Computed values

Formula & Symmetry & Case & Functional & Result & lab value \\
\hline
SiCl4 & I-43m & at 1.5 GPa & HSE06+D3 & unit-cell edge length a 6.621 Å; density 1.944 g/cm³; mean nearest-neighbor separation 2.008 Å; minimum first-shell distance around Cl 2.008 Å; largest Cl–ligand distance in the first coordination shell 2.008 Å; volume strain ε$_V$ -20.86 % & SiCl4 (phase not stated) at ambient pressure: density = 1.9 g/cm³ (solid) \\
In$_4$Ag$_4$Se$_5$S$_3$ & P1, triclinic & -1% biaxial strain in the (001) plane & HSE & unit-cell edge length a 6.860 Å; lattice parameter b 7.207 Å; lattice parameter c 8.638 Å; density 5.372 g/cm³; mean nearest-neighbor separation 2.531 Å; minimum first-shell distance around S 2.471 Å & - \\